First-principles data

[MS2] tetragonal Ru₂Co₃Au₃ (#99): magnetic moment per atom = 1.1 μ_B/atom
[GGA-PBE] tetragonal LaNdCuO₄ (#107), -2.4% uniaxial deformation along [110], cell otherwise fixed: magnetic moment per atom = 0.4 μ_B/atom
[DFT-LDA] monoclinic PdFeTe₂Se₂ (#10): magnetic moment per atom = 0.2 μ_B/atom
[GGA-PBEsol] monoclinic SbVSe₂Te₂ (#10), +1% equibiaxial strain in (100): magnetic moment per atom = 0.0 μ_B/atom
[revPBE] GdCl3 (P63/m), +2% uniaxial strain along [0001]: magnetic moment per atom = 1.8 μ_B/atom; vs observed: unstrained GdCl3 (P63/m): saturation moment per atom 1.75 μB
[r²SCAN] monoclinic VRu₂NbO₈ (#6): magnetic moment per atom = 0.1 μ_B/atom
[GGA-PBEsol] orthorhombic HfZr₂Cr (#47), -2% equibiaxial strain in (010): magnetic moment per atom = 0.5 μ_B/atom
[PBE+D3(BJ)] trigonal VW₂MoS₈ (#156): magnetic moment per atom = 0.1 μ_B/atom
[PW91] orthorhombic TiFeO₃ (#63): magnetic moment per atom = 0.8 μ_B/atom
[GGA-PBE] ZrCoGe2 (Pmc21): magnetic moment per atom = 0.0 μ_B/atom
[GGA-PBEsol] tetragonal Fe₂Co₃Ni₃ (#99), +4.5% equibiaxial strain in (110): magnetic moment per atom = 1.5 μ_B/atom
[GGA-PBE] cubic MnTe (#225) (remark: not the ground state): magnetic moment per atom = 2.2 μ_B/atom